First-principles data

Task: estimate the rev-vdW-DF2 result for substitutional K on the Ba site in tetragonal BaMg₂AuAg (space group I4mm, no. 107) (1 in 5).
Answer: average DOS within approximately ±0.4 eV of the Fermi level 0.480 states/eV per atom